Calculated properties

[GGA-PBEsol] substitutional P on Rh sites at the RhAl(110)/O-terminated α-quartz SiO2(0001) coincidence interface, one solute atom per 1.25 nm², with SiO2 strained 0.9% and -1.1% to fit a 10:6 surface-cell match at 0° rotation (remark: not checked against measurements; an idealized interface, with no sites tried inside the SiO2; the partner has distorted): segregation energy from a substitutional site in bulk RhAl (negative if bound) (most stable site) = -6.03 eV
[RPBE] Rh-site Sn at the [1-10] symmetric tilt Σ3 (111) grain boundary in CsCl-type RhAl, one solute per 0.61 nm² of boundary area (remark: not checked against measurements; the solute relaxes over 1 Å off that site): segregation energy from a substitutional site in bulk RhAl (negative if bound) (most stable site) = -2.25 eV